When CCCHCCF adspecies on the Al termination of CuAl2(001) (theta phase) is calculated with r2SCAN+rVV10//rev-vdW-DF2 (remark: the same calculation in rev-vdW-DF2 missed its lab check), the formation energy (gas-phase references: CH4, HF, H2) is 8.51 eV.
When NH2 adsorbed on Ru(0001) precovered with 2.9 tmm per nm² (1.02 nm² cell, tmm: trimethylenemethane) is calculated with r2SCAN+rVV10//rev-vdW-DF2 (remark: the same calculation in rev-vdW-DF2 missed its lab check on clean surfaces), the ΔE_form (ref. NH3(g) and H2(g)) is -0.33 eV and the change in adsorbate binding energy from the clean surface (positive = weakened, negative = strengthened) is 0.48 eV.
When Rh(CH3C(CH2)CH3)(CO)2(ads) on RhAl(110) (Al/Rh termination) is calculated with r2SCAN+rVV10//rev-vdW-DF2 (remark: the same calculation in rev-vdW-DF2 missed its lab check), the E_f (vs. Rh(s), CH4(g), H2O(g), H2(g)) is 5.06 eV.
When fluorine incorporated in place of oxygen in an amorphous oxide of In, Ga and Zn in the atomic ratio 3:2:1 (on O site, pre-defect bond distances to Ga/In/In = 1.84/2.08/2.11 Å, E_C − E_F = 0, w.r.t. ½F2 and ½O2) is calculated with HSE06 (relaxed in HSE06) (remark: a learned potential made the glass; not checked against measurements; one site in one model; includes a lasting rearrangement of the glass), the formation energy in charge state -1 is 0.88 eV.
We ran RPBE//rev-vdW-DF2 on CH2CHCH2(ads) on (Co,Si)-terminated CoSi(100) (Si precoverage = 15.4 atoms/nm²) (in-plane cell area 1.17 nm²) (remark: the same calculation in rev-vdW-DF2 missed its lab check on clean surfaces; the surface itself rearranges; the layer rearranges into a higher form than its reference, and a lower one may exist) and found that its ΔE_form (ref. CH4(g) and H2(g)) is 2.63 eV and its change in adsorbate binding energy from the clean surface (positive = weakened, negative = strengthened) is -0.27 eV.
When Ni(cyclo[CCHCHCHCH])Cp adsorbed on Ni-terminated δ-Ni2Si(100) (axes b < a < c) is calculated with RPBE//rev-vdW-DF2 (remark: the same calculation in rev-vdW-DF2 missed its lab check), the formation energy with Ni(s), CH4(g) and H2(g) as reference states is 12.36 eV.
When TiCp adsorbed on Si-terminated C49-TiSi2(021) (axes a < c < b) is calculated with rev-vdW-DF2 (remark: this method missed its lab check), the formation energy with Ti(s), CH4(g) and H2(g) as reference states is 2.84 eV.
When a peroxide defect formed by hole self-trapping (charge state +2) in a-InGaZnO4 (in a few-Å radius around an O site at the VB edge (original nearest neighbors Ga 1.87 Å, Zn 1.94 Å, Zn 2.07 Å), E_F at the CB edge, perfect film as reference) is calculated with r²SCAN (remark: a learned potential made the glass; not checked against measurements, and a related check on crystals missed; one site in one model; the holes would rather be in the valence band), the formation energy in charge state +2 is 2.74 eV.
When fluorine incorporated in place of oxygen in an amorphous oxide of In, Ga and Zn in the atomic ratio 1:1:2 (site-averaged, E_F at the CBM, relative to ½F2 and ½O2) is calculated with HSE06 (relaxed in HSE06) (remark: a learned potential made the glass; not checked against measurements; some of its traps are shallow in r2SCAN, and may ionise in a larger cell), the formation energy in charge state -1 is 0.43 eV.
When the N_O defect in a-Ga-Zn-O (Ga/Zn = 1/1) (O site originally coordinated by Ga (1.89 Å) and three Zn (1.94, 1.97, 2.05 Å), E_F at the CBM, referenced to ½N2 and ½O2) is calculated with DD-PBE0 (remark: a learned potential made the glass; not checked against measurements, and a related check on crystals missed; a single hole may be bound too weakly; one site in one model), the formation energy in charge state 0 is 4.84 eV.
We ran r2SCAN+rVV10//rev-vdW-DF2 on CH2(ads) on CO-precovered Ir(111) with a CO areal density of 7.8 × 10^14 cm⁻² (in-plane cell area 1.03 nm²) (remark: the same calculation in rev-vdW-DF2 missed its lab check on clean surfaces; the layer rearranges into a higher form than its reference, and a lower one may exist) and found that its ΔE_form (ref. CH4(g) and H2(g)) is 1.02 eV.
When CoH(tmeda)Cl adsorbed on Al/Co-terminated CoAl(110) (tmeda: tetramethylethylenediamine) is calculated with optB88-vdW//rev-vdW-DF2 (remark: the same calculation in rev-vdW-DF2 missed its lab check; the program warned about an electronic state; some starts fell apart, so it may be short-lived), the energy of formation from Co(s), CH4(g), NH3(g), HCl(g) and H2(g) is 2.73 eV.